Computed values

## CuGeAs2 [No. 122]
DFT (r2SCAN) results
ε2 at 3 eV excluding the intraband (Drude) term: 8.8
ε2 at 5 eV excluding the intraband (Drude) term: 11